Compound; Symmetry; Functional; Average volume per atom [Å³/atom]
MnSbO₄; P1̄, #2; DFT (PBE); 11.3
V15Bi; Fm-3; DFT (PBEsol); 13.7
Fe₅CoB₂; Amm2, #38; DFT (r2SCAN); 9.9
Tl2SeCl2F4; I4/mmm; r2SCAN+rVV10; 23.8